First-principles data

AM05 run on Sc8Ge4TeSe3 (R-3m) (remark: doubtful: it includes the strain energy of another functional's geometry) finished: formation enthalpy = -1.2 eV atom⁻¹
DFT (PBEsol) run on tetragonal NbRh2Co (P4/mmm) finished: density = 11.08 g/cm3, average nearest-neighbor distance ⟨d_NN⟩ = 2.661 Å, lattice parameter a = 3.783 Å, unit-cell edge length c = 3.744 Å, average of the 12 shortest interatomic distances from the Rh site = 2.666 Å
rev-vdW-DF2 run on tetragonal Y2TaNbSi2 (P-4m2) finished: calculated VBM–CBM gap = 0.0 eV
PET-OMat-S+D3(BJ) (machine-learned potential) run on rhombohedral Cd6S5Te (R3), +1% uniaxial strain along [1-100] finished: volume per atom = 27 Å³/atom